Computed values

At the r²SCAN on r²SCAN+rVV10 geometries level, a Cl atom (in Cl2Si; bonded to Si; one of 2 alike) of reacted Si2Cl6 (split into Cl3Si (on Pt), Cl2Si (on Pt) and Cl (on Pt)) on bare Pt(111) (coverage 0.94 per nm²) (remark: other products may be lower) shows a Bader charge on Cl in the ground state of -0.72 e, a Bader atomic charge q(Cl) in the core-hole final state, hole charge counted of -0.04 e, an increase in the adsorbate's Bader electron population with the core hole (an overestimate of the charge transfer) of 0.82 and an initial-state Cl 2p3/2 CLS range over like atoms (max − min) of 0.24 eV.